Formula; Symmetry; Case; Theory; Remark; Result
wurtzite gallium nitride; P6₃mc; F interstitial defect, q = +1; r2SCAN; such values missed their lab check; "initial-state N 1s binding-energy shift from the perfect crystal (one atom 1.5 Å from the defect's centre) 2.65 eV; initial-state N 1s binding-energy shift from the perfect crystal (one atom 2.5 Å from the defect's centre) 0.29 eV; initial-state N 1s binding-energy shift from the perfect crystal (one atom 2.6 Å from the defect's centre) 0.29 eV; initial-state N 1s binding-energy shift from the perfect crystal (one atom 2.8 Å from the defect's centre) 0.44 eV; initial-state N 1s binding-energy shift from the perfect crystal (one atom 2.9 Å from the defect's centre) 0.45 eV; initial-state N 1s binding-energy shift from the perfect crystal (one atom 3.0 Å from the defect's centre) 0.49 eV"
β-silicon nitride; -; N-site vacancy next to substitutional Mg on the Si site, charge state -1, at the N site with 3 Si neighbors at 1.73 Å; r2SCAN; such values missed their lab check; "initial-state N 1s binding-energy shift from the perfect crystal (one atom 2.3 Å from the defect's centre) -1.89 eV; initial-state N 1s binding-energy shift from the perfect crystal (mean over 2 atoms 2.4 Å from the defect's centre) -2.14 eV; initial-state N 1s binding-energy shift from the perfect crystal (one atom 2.6 Å from the defect's centre) 0.03 eV; initial-state N 1s binding-energy shift from the perfect crystal (mean over 2 atoms 3.0 Å from the defect's centre) -0.29 eV; initial-state N 1s binding-energy shift from the perfect crystal (mean over 2 atoms 3.1 Å from the defect's centre) -0.19 eV; initial-state N 1s binding-energy shift from the perfect crystal (mean over 2 atoms 3.4 Å from the defect's centre) -0.15 eV"
wurtzite AlN; P63mc; O on N's site next to interstitial H, charge 0; r2SCAN; such values missed their lab check; "initial-state N 1s binding-energy shift from the perfect crystal (mean over 2 atoms 2.6 Å from the defect's centre, the lower in value of 2 sorts there) -0.34 eV; initial-state N 1s binding-energy shift from the perfect crystal (mean over 2 atoms 2.6 Å from the defect's centre, the higher in value of 2 sorts there) -0.11 eV; initial-state N 1s binding-energy shift from the perfect crystal (one atom 3.2 Å from the defect's centre) 0.24 eV; initial-state N 1s binding-energy shift from the perfect crystal (one atom 3.5 Å from the defect's centre) -0.12 eV; initial-state N 1s binding-energy shift from the perfect crystal (one atom 3.9 Å from the defect's centre) 0.11 eV"